{"formula": "barium molybdenum nitride BaMo2N4", "sg": "No. 82", "xc": "r2SCAN, for the best-conducting or the mean polarisation", "remark": "above a zero of ε1 at 1.90 eV that is too damped to count", "lowest plasmon excitation energy (polarization-averaged or polarized along the best-conducting direction) [eV]": 11.91}
{"formula": "cesium gallium telluride CsGaTe2", "sg": "No. 15", "xc": "r²SCAN", "electronic dielectric constant": 5.23}
{"formula": "Cs3TlF6", "sg": "Fm-3m", "xc": "r²SCAN", "D_calc [g/cm³]": 4.94, "formation energy ΔE_cp relative to the most competing phases [meV/atom]": 28, "atomisation energy per atom [eV/atom]": 3.56}
{"formula": "Be4IBrF6", "sg": "No. 5", "xc": "r²SCAN", "V/N [Å³/atom]": 17.2}
{"formula": "lanthanum rhenium hydride LaReH9", "sg": "No. 187", "xc": "r²SCAN", "V/N [Å³/atom]": 8.3}
{"formula": "RuRh2H8", "sg": "P4/mmm", "xc": "anisotropic Eliashberg theory in r2SCAN", "anisotropic Eliashberg T_c (r2SCAN) [K]": 0.0}
{"formula": "LaCr2B6", "sg": "Immm", "xc": "r²SCAN", "D_calc [g/cm³]": 5.88}
{"formula": "BaTaO2N", "sg": "No. 144", "xc": "r²SCAN", "ΔE_f [eV/atom]": -2.66}